First-principles data

| Compound | Symmetry | System | Method | Remark | Result | lab value |
|---|---|---|---|---|---|---|
| PSbSc$_2$ | P6$_3$/mmc, No. 194 | on the lattice of Sc2PBi | PET-OMat-S (machine-learned potential) | - | C$_{44}$ 53.50 GPa; VRH Poisson's ratio 0.299; longitudinal wave speed c$_L$ in a polycrystal 4.954 km/s; shear sound speed (polycrystalline) 2.654 km/s; θ$_D$ from elastic constants 312.4 K | - |
| AgBa$_2$KSb$_2$ | P$\bar{6}$m2, No. 187 | - | HSE06 | doubtful: it includes the strain energy of another functional's geometry | formation energy per atom -0.7 eV/atom | - |
| BeCd$_2$HgMg$_2$Te$_6$ | Pm, No. 6 | - | GGA-PBEsol | - | calculated E$_g$ 1.1 eV | - |
| Se$_2$Ta | R$\bar{3}$m, No. 166 | - | r²SCAN+D3(BJ) | - | lattice parameter a 3.481 angstrom; lattice constant c 19.21 angstrom; ρ 8.370 g cm⁻³; nearest-neighbor distance averaged over all atoms 2.592 angstrom; shortest Se–neighbor distance in the first coordination shell 2.592 angstrom; longest center-to-vertex distance in the Se coordination polyhedron 2.592 angstrom | a = 3.428, c = 19.1 Å (3R, phase reported at Ta excess x 0.03-0.25), density = 8.593 g/cm³ (CdCl2 type, powder, X-ray density) |